First-principles data

Within SevenNet-l3i5 (machine-learned potential), AgYAl4 [Immm, #71] (remark: doubtful: it relaxed to a cell whose proportions differ from the given one's by over 8%) is found to have a lowest optical phonon frequency at Γ (imaginary shown as negative) of 43.51 cm^-1. beta-cristobalite SiO2 [I-42d] (+0.8% biaxial strain in the (001) plane) was studied in MS2, where its strain energy equals 0.050 meV per atom and its mean in-plane stress (negative in compression) equals 0.337 GPa. HgZn4SeTe4 [R3m, #160] was studied in DFT (PBEsol) (remark: doubtful), where its lattice thermal conductivity (κxx + κyy + κzz)/3 at room temperature equals 2.009 W/(m K), its lattice thermal conductivity κL along c at room temperature equals 0.877 W/(m K) and its mean phonon thermal conductivity κph at room temperature, excluding phonon-isotope scattering equals 2.049 W/(m K). Within SCAN, Hf2InAl [I-4m2, #119] is found to have a V/N of 19.9 Å^3/atom. MnCu2Al [Fm-3m, #225] (using the MnNi2Al cell parameters) was studied in DFT-LDA, where its density of states within about 0.2 eV of the Fermi energy equals 0.411 states/eV per atom, its average vF equals 6.129 10⁵ m/s, its DOS spin polarization near EF equals -14.86 % and its maximum local spin moment equals 2.946 Bohr magnetons. Measurements on unstrained MnCu2Al (Heusler, Fm-3m) find an ordered moment of 4 μB (for Mn). Within rVV10, tin monoxide (SnO) [Pmn2_1, #31] is found to have a lowest optical phonon frequency at Γ (imaginary shown as negative) of 94.42 cm^-1. Within r²SCAN+D3(BJ), BeCu2GeTeSe3 [P1] is found to have a conduction-band effective mass of 0.25 m_e. Within MACE-MPA-0 (machine-learned potential), Ge2SO3 [Cm] (remark: doubtful: it includes the strain energy of another functional's geometry) is found to have an enthalpy of formation of -1.22 eV per atom.